{"formula": "Hf3RhFe2Al3", "sg": "P-62m, hexagonal", "xc": "DFT-PBEsol", "softest optical mode frequency at q = 0 (negative if unstable) [cm⁻¹]": 98.99}
{"formula": "Hf6AlGaP", "sg": "P-6", "xc": "MACE-MPA-0 (machine-learned potential)", "softest optical mode frequency at q = 0 (negative if unstable) [cm⁻¹]": 70.64}
{"formula": "beta-diantimony trioxide", "case": "uniaxial strain ε = -0.75% along [001]", "xc": "DFT-PBEsol", "softest optical mode frequency at q = 0 (negative if unstable) [cm⁻¹]": 28.88, "direction-averaged optical dielectric constant": 5.743, "direction-averaged n(0)": 2.397, "measured": "unstrained Sb2O3 (valentinite, Pccn): refractive index 2.35 (at 589 nm, anisotropic crystal)"}
{"formula": "Au4CoSn2S7", "sg": "C2", "xc": "MACE-MPA-0 (machine-learned potential)", "remark": "not the ground state", "softest optical mode frequency at q = 0 (negative if unstable) [cm⁻¹]": 32.43}
{"formula": "Sr2TiIrO6", "sg": "C2/m, monoclinic", "xc": "MACE-MPA-0 (machine-learned potential)", "softest optical mode frequency at q = 0 (negative if unstable) [cm⁻¹]": 42.01}
{"formula": "TaCo5", "sg": "C2/m", "xc": "PET-OMat-S (machine-learned potential)", "softest optical mode frequency at q = 0 (negative if unstable) [cm⁻¹]": 124.4}
{"formula": "Ir8Pt", "sg": "I4/mmm, tetragonal", "xc": "DFT-PBEsol", "softest optical mode frequency at q = 0 (negative if unstable) [cm⁻¹]": 119.8}
{"formula": "MgHfTe2", "sg": "P63/mmc, hexagonal", "xc": "DFT-PBEsol", "softest optical mode frequency at q = 0 (negative if unstable) [cm⁻¹]": 44.82}
{"formula": "Mg3Zn3S4Te2", "sg": "P3m1, trigonal", "xc": "DFT-PBEsol", "softest optical mode frequency at q = 0 (negative if unstable) [cm⁻¹]": 22.42}
{"formula": "ordered Mg0.5Zn0.5InSn", "sg": "Ibam, orthorhombic", "xc": "PET-OMat-S (machine-learned potential)", "softest optical mode frequency at q = 0 (negative if unstable) [cm⁻¹]": 17.80}
{"formula": "Ir2Ni4Al2C", "sg": "P4/mmm, tetragonal", "xc": "MACE-MPA-0 (machine-learned potential)", "softest optical mode frequency at q = 0 (negative if unstable) [cm⁻¹]": 17.41}
{"formula": "La2Ir3Pd4", "sg": "Fmmm, orthorhombic", "xc": "DFT-PBEsol", "softest optical mode frequency at q = 0 (negative if unstable) [cm⁻¹]": 21.96}
{"formula": "ordered MnS0.5Te0.5", "sg": "I-42d, tetragonal", "xc": "MACE-MPA-0 (machine-learned potential)", "remark": "not the ground state", "softest optical mode frequency at q = 0 (negative if unstable) [cm⁻¹]": 58.28}
{"formula": "NbPtPb", "sg": "P-62m, hexagonal", "xc": "PET-OMAD-S (machine-learned potential)", "softest optical mode frequency at q = 0 (negative if unstable) [cm⁻¹]": -44.03}
{"formula": "Ca3Sc4O9", "sg": "R3, rhombohedral", "xc": "SevenNet-0+D3(BJ) (machine-learned potential)", "softest optical mode frequency at q = 0 (negative if unstable) [cm⁻¹]": 125.0}
{"formula": "Sc5GaAs6", "sg": "P4/mmm, tetragonal", "xc": "PET-OMAD-S (machine-learned potential)", "softest optical mode frequency at q = 0 (negative if unstable) [cm⁻¹]": 35.60}